DFT results

r2SCAN meta-GGA predicts that La7Pd3 (P63mc) has an average atomic basin volume of lanthanum from Bader analysis of 30.4 Å3 and an average atomic basin volume of palladium from Bader analysis of 31.8 Å3. r2SCAN meta-GGA predicts that ordered Mg2PtIn0.5Ga0.5 (P-6m2) has an average atomic basin volume of magnesium from Bader analysis of 6.7 Å3, an average atomic basin volume of platinum from Bader analysis of 39.2 Å3, an average atomic basin volume of indium from Bader analysis of 23.6 Å3 and an average atomic basin volume of gallium from Bader analysis of 20.8 Å3. r2SCAN meta-GGA gives YCoIr (Imma) an average atomic basin volume of yttrium from Bader analysis of 14.1 Å3, an average atomic basin volume of cobalt from Bader analysis of 13.9 Å3 and an average atomic basin volume of iridium from Bader analysis of 22.4 Å3. r²SCAN+rVV10 predicts that C18H8F6N2 (P2_1/c) has an average atomic basin volume of carbon from Bader analysis of 9.4 Å3, an average atomic basin volume of hydrogen from Bader analysis of 6.0 Å3, an average atomic basin volume of nitrogen from Bader analysis of 22.3 Å3 and an average atomic basin volume of fluorine from Bader analysis of 15.3 Å3. r2SCAN meta-GGA gives Al16Pt9Ca2 (Immm) an average atomic basin volume of calcium from Bader analysis of 13.8 Å3, an average atomic basin volume of platinum from Bader analysis of 34.6 Å3 and an average atomic basin volume of aluminum from Bader analysis of 7.0 Å3. r2SCAN meta-GGA predicts that Mn2FeCuN (P4/mmm) has an average atomic basin volume of manganese from Bader analysis of 11.1 Å3, an average atomic basin volume of iron from Bader analysis of 11.5 Å3, an average atomic basin volume of copper from Bader analysis of 15.5 Å3 and an average atomic basin volume of nitrogen from Bader analysis of 9.1 Å3. r2SCAN meta-GGA predicts that Os2Pu (Fd-3m) has an average atomic basin volume of plutonium from Bader analysis of 17.9 Å3 and an average atomic basin volume of osmium from Bader analysis of 18.1 Å3. r2SCAN meta-GGA predicts that scandium orthoaluminate (P2_1/m) has an average atomic basin volume of scandium from Bader analysis of 8.7 Å3, an average atomic basin volume of aluminum from Bader analysis of 3.4 Å3 and an average atomic basin volume of oxygen from Bader analysis of 15.7 Å3. r2SCAN meta-GGA predicts that HfZrAl6 (I4mm) has an average atomic basin volume of hafnium from Bader analysis of 17.1 Å3, an average atomic basin volume of zirconium from Bader analysis of 16.5 Å3 and an average atomic basin volume of aluminum from Bader analysis of 17.1 Å3. r2SCAN meta-GGA predicts that Ru6WSc5 (Cmmm) has an average atomic basin volume of scandium from Bader analysis of 9.8 Å3, an average atomic basin volume of tungsten from Bader analysis of 15.4 Å3 and an average atomic basin volume of ruthenium from Bader analysis of 21.2 Å3. r2SCAN meta-GGA predicts that In2SrBa2O6 (I4/mmm) has an average atomic basin volume of barium from Bader analysis of 24.2 Å3, an average atomic basin volume of strontium from Bader analysis of 16.2 Å3, an average atomic basin volume of indium from Bader analysis of 13.0 Å3 and an average atomic basin volume of oxygen from Bader analysis of 15.3 Å3. r²SCAN+rVV10 predicts that Nb3K2Cl9 (C2/m) has an average atomic basin volume of potassium from Bader analysis of 21.4 Å3, an average atomic basin volume of niobium from Bader analysis of 13.8 Å3 and an average atomic basin volume of chlorine from Bader analysis of 29.2 Å3. r²SCAN+rVV10 gives CrAgO4 (C2/m) an average atomic basin volume of silver from Bader analysis of 15.1 Å3, an average atomic basin volume of chromium from Bader analysis of 7.3 Å3 and an average atomic basin volume of oxygen from Bader analysis of 14.7 Å3. r2SCAN meta-GGA gives Ca2Pd3AgGe4 (P-4m2) an average atomic basin volume of calcium from Bader analysis of 14.2 Å3, an average atomic basin volume of palladium from Bader analysis of 21.9 Å3, an average atomic basin volume of silver from Bader analysis of 20.3 Å3 and an average atomic basin volume of germanium from Bader analysis of 19.4 Å3. r²SCAN+rVV10 predicts that GaInSr2Te5 (Cmc2_1) has an average atomic basin volume of strontium from Bader analysis of 20.7 Å3, an average atomic basin volume of indium from Bader analysis of 21.0 Å3, an average atomic basin volume of gallium from Bader analysis of 17.5 Å3 and an average atomic basin volume of tellurium from Bader analysis of 42.8 Å3. r²SCAN+rVV10 predicts that La6GeAs2S3 (C2/m) has an average atomic basin volume of lanthanum from Bader analysis of 23.0 Å3, an average atomic basin volume of germanium from Bader analysis of 35.0 Å3, an average atomic basin volume of arsenic from Bader analysis of 34.3 Å3 and an average atomic basin volume of sulfur from Bader analysis of 30.0 Å3. r²SCAN+rVV10 gives MgAgI3 (P-31m) an average atomic basin volume of silver from Bader analysis of 24.0 Å3, an average atomic basin volume of magnesium from Bader analysis of 6.6 Å3 and an average atomic basin volume of iodine from Bader analysis of 45.8 Å3. r2SCAN meta-GGA predicts that V6AuAl (Pm-3) has an average atomic basin volume of vanadium from Bader analysis of 12.7 Å3, an average atomic basin volume of gold from Bader analysis of 22.6 Å3 and an average atomic basin volume of aluminum from Bader analysis of 15.3 Å3. r2SCAN meta-GGA predicts that ZnRhCoMn (F-43m) has an average atomic basin volume of manganese from Bader analysis of 10.6 Å3, an average atomic basin volume of cobalt from Bader analysis of 12.4 Å3, an average atomic basin volume of rhodium from Bader analysis of 17.4 Å3 and an average atomic basin volume of zinc from Bader analysis of 11.2 Å3. r2SCAN meta-GGA gives AlOsRuTa (F-43m) an average atomic basin volume of tantalum from Bader analysis of 12.0 Å3, an average atomic basin volume of ruthenium from Bader analysis of 18.7 Å3, an average atomic basin volume of osmium from Bader analysis of 22.8 Å3 and an average atomic basin volume of aluminum from Bader analysis of 5.1 Å3. r2SCAN meta-GGA predicts that Ca2AlVO6 (P21/c) has an average atomic basin volume of calcium from Bader analysis of 10.9 Å3, an average atomic basin volume of aluminum from Bader analysis of 3.1 Å3, an average atomic basin volume of vanadium from Bader analysis of 6.0 Å3 and an average atomic basin volume of oxygen from Bader analysis of 11.9 Å3. r2SCAN meta-GGA predicts that Na2Mg5P4O16 (P-1) has an average atomic basin volume of sodium from Bader analysis of 8.2 Å3, an average atomic basin volume of magnesium from Bader analysis of 4.8 Å3, an average atomic basin volume of phosphorus from Bader analysis of 2.7 Å3 and an average atomic basin volume of oxygen from Bader analysis of 15.7 Å3. r²SCAN+rVV10 predicts that C4N4S4Cl2 (Pbca) has an average atomic basin volume of carbon from Bader analysis of 7.6 Å3, an average atomic basin volume of nitrogen from Bader analysis of 14.7 Å3, an average atomic basin volume of sulfur from Bader analysis of 22.9 Å3 and an average atomic basin volume of chlorine from Bader analysis of 27.6 Å3. r2SCAN meta-GGA predicts that La6NiSn2 (Fm-3m) has an average atomic basin volume of lanthanum from Bader analysis of 27.6 Å3, an average atomic basin volume of nickel from Bader analysis of 20.7 Å3 and an average atomic basin volume of tin from Bader analysis of 46.4 Å3. r2SCAN meta-GGA gives Ga6In2Zn (P2/m) an average atomic basin volume of zinc from Bader analysis of 15.2 Å3, an average atomic basin volume of indium from Bader analysis of 23.2 Å3 and an average atomic basin volume of gallium from Bader analysis of 19.2 Å3. r2SCAN meta-GGA predicts that GaCuOS (P2_1/c) has an average atomic basin volume of copper from Bader analysis of 13.4 Å3, an average atomic basin volume of gallium from Bader analysis of 11.0 Å3, an average atomic basin volume of oxygen from Bader analysis of 16.8 Å3 and an average atomic basin volume of sulfur from Bader analysis of 25.8 Å3. r2SCAN meta-GGA gives SnNa5P3 (P2_1/c) an average atomic basin volume of sodium from Bader analysis of 10.4 Å3, an average atomic basin volume of tin from Bader analysis of 22.5 Å3 and an average atomic basin volume of phosphorus from Bader analysis of 43.2 Å3. r²SCAN+rVV10 predicts that UTl2GeSe4 (P2/m) has an average atomic basin volume of thallium from Bader analysis of 30.6 Å3, an average atomic basin volume of uranium from Bader analysis of 21.1 Å3, an average atomic basin volume of germanium from Bader analysis of 18.7 Å3 and an average atomic basin volume of selenium from Bader analysis of 31.0 Å3. r2SCAN meta-GGA predicts that OsBaNa2O5 (Immm) has an average atomic basin volume of sodium from Bader analysis of 8.4 Å3, an average atomic basin volume of barium from Bader analysis of 23.5 Å3, an average atomic basin volume of osmium from Bader analysis of 9.7 Å3 and an average atomic basin volume of oxygen from Bader analysis of 14.8 Å3. r²SCAN+U gives BaZnWF7 (P21/c) an average atomic basin volume of barium from Bader analysis of 23.9 Å3, an average atomic basin volume of zinc from Bader analysis of 8.5 Å3, an average atomic basin volume of tungsten from Bader analysis of 13.6 Å3 and an average atomic basin volume of fluorine from Bader analysis of 13.4 Å3. r²SCAN+rVV10 predicts that Zr2NiTe4 (Cm) has an average atomic basin volume of nickel from Bader analysis of 14.6 Å3, an average atomic basin volume of zirconium from Bader analysis of 15.1 Å3 and an average atomic basin volume of tellurium from Bader analysis of 34.3 Å3. r2SCAN meta-GGA gives TiCaLi2O4 (I-42m) an average atomic basin volume of lithium from Bader analysis of 3.0 Å3, an average atomic basin volume of calcium from Bader analysis of 12.0 Å3, an average atomic basin volume of titanium from Bader analysis of 7.8 Å3 and an average atomic basin volume of oxygen from Bader analysis of 15.7 Å3.